Formula, Space group, Theory, Result
Na3DyBi2Se6, C2/m, r2SCAN+rVV10, volume 25.9 Å³/atom
V5Se8, C2/m, r²SCAN, states at the Fermi level per eV per atom of its element (V 3d) 0.13; states at the Fermi level per eV per atom of its element (Se 4p) 0.017
Ca6RhGa2, P-62m, r²SCAN, width of hyperbolic range 0.00 eV; mean interband ε2 from 800 to 2500 nm 37
Sr3LaCo2Ta2O12, P1, r2SCAN+U, nearest neighbours (Co–O) 1.81 Å; nearest neighbours (Ta–O) 1.89 Å; nearest neighbours (La–O) 2.43 Å; nearest neighbours (Sr–O) 2.48 Å
Ni5IrPt6, Immm, r²SCAN, net moment 0.60 μB/atom
MgZn2(AsO4)2, P2_1/c, r2SCAN shifted to the HSE06 gap, refractive index at 589 nm (at 40° from c) 1.70; refractive index at 589 nm (along b) 1.71; refractive index at 589 nm (at 11° from a) 1.74
tetragonal spinel FeCr2O4, -, r²SCAN, mean spins with what they induce (Fe) 3.88 μB; mean spins with what they induce (Cr) 2.94 μB
ordered LaSb0.5As0.25P0.25, P2/m, r2SCAN+rVV10, mean Bader charge (La) 1.64 e; mean Bader charge (Sb) -1.56 e; mean Bader charge (As) -1.69 e; mean Bader charge (P) -1.75 e
Nb13W3, Amm2, r²SCAN, plasma frequency 7.25 eV; rms Fermi velocity 5.54 ×10⁵ m/s; resistivity times mean free path 5.63 ×10⁻¹⁶ Ω m²; lowest plasma frequency 7.22 eV; highest plasma frequency 7.27 eV; resistivity times mean free path along best axis 5.58 ×10⁻¹⁶ Ω m²
LiHoW2O8, P2/c, r²SCAN, bulk over shear modulus 2.51; longitudinal sound speed 4.32 km/s; transverse sound speed 2.20 km/s; mean sound speed 2.47 km/s; Debye temperature 321 K; minimum lattice thermal conductivity 0.93 W/(m K)
YAu4Zn2, I4/mmm, r²SCAN, unscreened plasma energy of free electrons 5.76 eV; lowest plasmon 11.02 eV; plasmonic quality −ε1/ε2 at 633 nm 0.45; sunlight absorbed by an opaque piece 34 %; daylight through a 10 nm film 27 %; width of hyperbolic range 0.00 eV
CaN2F2, C2/m, r2SCAN+rVV10 shifted to the HSE06 gap, onset of direct absorption at 1 per μm 8.58 eV; calculated onset above band gap 0.12 eV; onset of direct absorption at 10 per μm 8.78 eV; direct absorption at 589 nm 0.00 per μm; efficiency of an ideal solar cell 0.5 μm thick by direct absorption 0.0 %
Eu2B5O9(OH)·H2O, P1, r2SCAN shifted to the HSE06 gap, onset of direct absorption at 1 per μm 3.90 eV; calculated onset above band gap 0.81 eV; onset of direct absorption at 10 per μm 4.31 eV; direct absorption at 589 nm 0.00 per μm; efficiency of an ideal solar cell 0.5 μm thick by direct absorption 1.0 %
C20H40N4P2, P-1, r2SCAN+rVV10 shifted to the HSE06 gap, onset of direct absorption at 1 per μm 3.79 eV; calculated onset above band gap 0.01 eV; onset of direct absorption at 10 per μm 3.84 eV; direct absorption at 589 nm 0.00 per μm; efficiency of an ideal solar cell 0.5 μm thick by direct absorption 0.3 %
Gd2Ti4O11, C2/c, r²SCAN, hole mass (at 2° from c) 3.7 m_e; hole mass (along b) 8.3 m_e; hole mass (at 2° from the normal to the bc plane) 12 m_e
SrFeNpO5, C2/c, HSE06, sizes of the largest moments within atomic spheres (Fe) 3.30 μB; sizes of the largest moments within atomic spheres (Np) 1.09 μB